## tetragonal barium zirconium titanium oxide Ba2ZrTiO6 [P4/mmm], -1% uniaxial strain parallel to [001]
GGA-PBEsol results
energy relative to the unstrained cell: 1.295 meV/atom
uniaxial stress, positive in tension: -2.955 GPa

## orthorhombic palladium ruthenium platinum silicide Pd3Ru2PtSi3 [Amm2]
DFT-LDA results
density of states within about 0.2 eV of the Fermi level: 0.549 states/eV per atom

## rhombohedral Al3GaP3As [R3m], +1.2% uniaxial strain parallel to [0001]
DFT-LDA results
lattice constant a: 3.866 Å
lattice constant c: 38.45 Å
density: 3.188 g/cm³
mean distance to the nearest neighbour: 2.370 Å
shortest distance from Al to its first shell of neighbours: 2.367 Å
longest distance from Al to its first shell of neighbours: 2.454 Å

## RbNaH2O2 [Pm], -2% uniaxial strain along [001]
HSE06@PBE results
theoretical band gap: 4.36 eV

## cubic cadmium oxide CdO [F-43m], ε_biax = -2% in the (110) plane
GGA-PBE results
theoretical band gap: 0.00 eV
observed: unstrained CdO (rock-salt, Fm-3m): band gap 0.8 eV (298 K, indirect)

## orthorhombic RuPtCu2Al8 intermetallic [C222]
MACE-MPA-0 (machine-learned potential) results
shear modulus (Hill average): 51.74 GPa
Young's modulus (Hill average): 138.1 GPa

## monoclinic gallium aluminum nitride Ga2AlN3 [Cm]
GGA-PBEsol results
remark: doubtful: it includes the strain energy of another functional's geometry
energy relative to the Imm2 order: 3.106 meV/atom

## rhombohedral BaAg2In intermetallic [R-3m]
PET-OMat-S (machine-learned potential) results
energy of formation: -0.28 eV per atom

## YRu2Si2 [I4/mmm]
r2SCAN meta-GGA results
density of states within about 0.2 eV of the Fermi level: 0.463 states/eV per atom

## rhombohedral ZnMgGe2O6 [R3]
GGA-PBEsol results
theoretical smallest direct gap: 3.033 eV

## orthorhombic Hf3SiO8 [Immm], +1.6% uniaxial strain parallel to [010]
SevenNet-0 (machine-learned potential) results
energy relative to the unstrained cell: 3.415 meV/atom
uniaxial stress, positive in tension: 5.868 GPa

## LiNbO3-type MgSiO3, ε_biax = -1.2% in the (0001) plane
r2SCAN meta-GGA results
theoretical band gap: 6.12 eV
observed: unstrained MgSiO3 (enstatite, Pbca): band gap 8.8 eV (300 K, normal-incidence specular reflectance)